Simulation summary

- intermetallic AgAuBi (F-43m, No. 216): r2SCAN states at the Fermi level per eV per atom of its element (Ag 4d) 0.060, states at the Fermi level per eV per atom of its element (Au 5d) 0.093, states at the Fermi level per eV per atom of its element (Bi 6s) 0.012, states at the Fermi level per eV per atom of its element (Bi 6p) 0.62
- intermetallic Ba14Rh3Au6 (Cm, No. 8): r2SCAN states at the Fermi level per eV per atom of its element (Ba 5d) 0.69, states at the Fermi level per eV per atom of its element (Rh 4d) 0.16, states at the Fermi level per eV per atom of its element (Au 5d) 0.027
- intermetallic LaRhAg (Cmcm, No. 63): r2SCAN states at the Fermi level per eV per atom of its element (La 5d) 0.58, states at the Fermi level per eV per atom of its element (La 4f) 0.059, states at the Fermi level per eV per atom of its element (Rh 4d) 0.40, states at the Fermi level per eV per atom of its element (Ag 4d) 0.028
- intermetallic Yb3Ag2Al7 (R-3m, No. 166): r2SCAN states at the Fermi level per eV per atom of its element (Yb 5d) 0.56, states at the Fermi level per eV per atom of its element (Yb 4f) 1.09, states at the Fermi level per eV per atom of its element (Ag 4d) 0.045, states at the Fermi level per eV per atom of its element (Al 3p) 0.28
- MgAg3Zn3 (P63/m): r2SCAN states at the Fermi level per eV per atom of its element (Ag 4d) 0.036, states at the Fermi level per eV per atom of its element (Zn 3d) 0.005
- Mo3Co2N (P4132): r2SCAN states at the Fermi level per eV per atom of its element (Mo 4d) 0.57, states at the Fermi level per eV per atom of its element (Co 3d) 1.21, states at the Fermi level per eV per atom of its element (N 2p) 0.084
- intermetallic Ca3Ni2Zn7 (R-3m, No. 166): r2SCAN states at the Fermi level per eV per atom of its element (Ca 3d) 0.59, states at the Fermi level per eV per atom of its element (Ni 3d) 0.73, states at the Fermi level per eV per atom of its element (Zn 3d) 0.009
- manganese gold selenide MnAuSe2 (Ibam, No. 72): r2SCAN+rVV10 states at the Fermi level per eV per atom of its element (Mn 3d) 0.082, states at the Fermi level per eV per atom of its element (Au 5d) 0.049, states at the Fermi level per eV per atom of its element (Se 4p) 0.065
- intermetallic Nb3Fe8Pt (P3m1, No. 156): r2SCAN states at the Fermi level per eV per atom of its element (Nb 4d) 1.59, states at the Fermi level per eV per atom of its element (Fe 3d) 0.75, states at the Fermi level per eV per atom of its element (Pt 5d) 0.42
- TiCu3 (Pmmn): r2SCAN states at the Fermi level per eV per atom of its element (Ti 3d) 1.61, states at the Fermi level per eV per atom of its element (Cu 3d) 0.13
- barium chromium titanium selenide Ba2CrTiSe6 (P-3m1, No. 164): r2SCAN+rVV10 states at the Fermi level per eV per atom of its element (Ba 5d) 0.12, states at the Fermi level per eV per atom of its element (Cr 3d) 0.36, states at the Fermi level per eV per atom of its element (Ti 3d) 0.11, states at the Fermi level per eV per atom of its element (Se 4p) 1.05
- B33 ZrAl: r2SCAN states at the Fermi level per eV per atom of its element (Zr 4d) 0.93, states at the Fermi level per eV per atom of its element (Al 3p) 0.17
- intermetallic CaNiZn (C2/m, No. 12): r2SCAN states at the Fermi level per eV per atom of its element (Ca 3d) 0.37, states at the Fermi level per eV per atom of its element (Ni 3d) 0.54, states at the Fermi level per eV per atom of its element (Zn 3d) 0.010
- intermetallic SrIrGaAl3 (Pmma, No. 51): r2SCAN states at the Fermi level per eV per atom of its element (Sr 4d) 0.26, states at the Fermi level per eV per atom of its element (Ir 5d) 0.24, states at the Fermi level per eV per atom of its element (Ga 4s) 0.014, states at the Fermi level per eV per atom of its element (Ga 4p) 0.28, states at the Fermi level per eV per atom of its element (Al 3p) 0.22
- titanium bismuth selenide Ti2BiSe (P21/c, No. 14): r2SCAN states at the Fermi level per eV per atom of its element (Ti 3d) 0.43, states at the Fermi level per eV per atom of its element (Bi 6s) 0.003, states at the Fermi level per eV per atom of its element (Bi 6p) 0.069, states at the Fermi level per eV per atom of its element (Se 4p) 0.026
- scandium gallium antimonide Sc6GaSb2 (P-62m, No. 189): r2SCAN states at the Fermi level per eV per atom of its element (Sc 3d) 0.76, states at the Fermi level per eV per atom of its element (Ga 4s) 0.031, states at the Fermi level per eV per atom of its element (Ga 4p) 0.14, states at the Fermi level per eV per atom of its element (Sb 5s) 0.002, states at the Fermi level per eV per atom of its element (Sb 5p) 0.058
- europium copper antimonide EuCu2Sb2 (P4/nmm, No. 129): r2SCAN states at the Fermi level per eV per atom of its element (Eu 5d) 0.19, states at the Fermi level per eV per atom of its element (Eu 4f) 0.64, states at the Fermi level per eV per atom of its element (Cu 3d) 0.11, states at the Fermi level per eV per atom of its element (Sb 5s) 0.037, states at the Fermi level per eV per atom of its element (Sb 5p) 0.40
- intermetallic Ta3Nb2W3 (Immm, No. 71): r2SCAN states at the Fermi level per eV per atom of its element (Ta 5d) 0.88, states at the Fermi level per eV per atom of its element (Nb 4d) 0.74, states at the Fermi level per eV per atom of its element (W 5d) 0.55
- magnesium rhodium phosphide MgRhP (Pnma, No. 62): r2SCAN states at the Fermi level per eV per atom of its element (Rh 4d) 0.55, states at the Fermi level per eV per atom of its element (P 3p) 0.42
- intermetallic SrAgZn11 (C2/m, No. 12): r2SCAN states at the Fermi level per eV per atom of its element (Sr 4d) 0.99, states at the Fermi level per eV per atom of its element (Ag 4d) 0.052, states at the Fermi level per eV per atom of its element (Zn 3d) 0.007
- Nb2OsB2 (P4/mnc): r2SCAN states at the Fermi level per eV per atom of its element (Nb 4d) 0.66, states at the Fermi level per eV per atom of its element (Os 5d) 0.65, states at the Fermi level per eV per atom of its element (B 2p) 0.096
- intermetallic Ca4Pd2Al3 (C2/m, No. 12): r2SCAN states at the Fermi level per eV per atom of its element (Ca 3d) 0.44, states at the Fermi level per eV per atom of its element (Pd 4d) 0.19, states at the Fermi level per eV per atom of its element (Al 3p) 0.59
- erbium copper germanide Er2CuGe6 (Amm2, No. 38): r2SCAN states at the Fermi level per eV per atom of its element (Er 5d) 0.29, states at the Fermi level per eV per atom of its element (Cu 3d) 0.067, states at the Fermi level per eV per atom of its element (Ge 4s) 0.025, states at the Fermi level per eV per atom of its element (Ge 4p) 0.17
- intermetallic Zr5Ni2Ir (I4/mcm, No. 140): r2SCAN states at the Fermi level per eV per atom of its element (Zr 4d) 1.14, states at the Fermi level per eV per atom of its element (Ni 3d) 0.71, states at the Fermi level per eV per atom of its element (Ir 5d) 0.33
- intermetallic Ca2Ag4ZnGa3 (P-4m2, No. 115): r2SCAN states at the Fermi level per eV per atom of its element (Ca 3d) 0.53, states at the Fermi level per eV per atom of its element (Ag 4d) 0.073, states at the Fermi level per eV per atom of its element (Zn 3d) 0.008, states at the Fermi level per eV per atom of its element (Ga 4s) 0.052, states at the Fermi level per eV per atom of its element (Ga 4p) 0.79
- barium phosphide Ba11P10 (I4/mmm, No. 139): r2SCAN+rVV10 states at the Fermi level per eV per atom of its element (Ba 5d) 0.17, states at the Fermi level per eV per atom of its element (P 3p) 0.43
- HoHg3 (P63/mmc): r2SCAN states at the Fermi level per eV per atom of its element (Ho 5d) 1.00, states at the Fermi level per eV per atom of its element (Hg 5d) 0.020
- cobalt ruthenium arsenide CoRuAs6 (C2/m, No. 12): r2SCAN states at the Fermi level per eV per atom of its element (Co 3d) 0.43, states at the Fermi level per eV per atom of its element (Ru 4d) 1.09, states at the Fermi level per eV per atom of its element (As 4s) 0.007, states at the Fermi level per eV per atom of its element (As 4p) 0.29
- intermetallic Sr6RhPd (C2/m, No. 12): r2SCAN+rVV10 states at the Fermi level per eV per atom of its element (Sr 4d) 0.54, states at the Fermi level per eV per atom of its element (Rh 4d) 0.11, states at the Fermi level per eV per atom of its element (Pd 4d) 0.034
- Nb2Cu2GeSi (P4mm, No. 99): r2SCAN states at the Fermi level per eV per atom of its element (Nb 4d) 0.39, states at the Fermi level per eV per atom of its element (Cu 3d) 0.030, states at the Fermi level per eV per atom of its element (Ge 4s) 0.004, states at the Fermi level per eV per atom of its element (Ge 4p) 0.046, states at the Fermi level per eV per atom of its element (Si 3p) 0.058
- MgZrZn2 (P4/mmm): r2SCAN states at the Fermi level per eV per atom of its element (Zr 4d) 1.04, states at the Fermi level per eV per atom of its element (Zn 3d) 0.012
- intermetallic Ba2AgSn7 (P-4m2, No. 115): r2SCAN states at the Fermi level per eV per atom of its element (Ba 5d) 0.24, states at the Fermi level per eV per atom of its element (Ag 4d) 0.055, states at the Fermi level per eV per atom of its element (Sn 5s) 0.077, states at the Fermi level per eV per atom of its element (Sn 5p) 0.34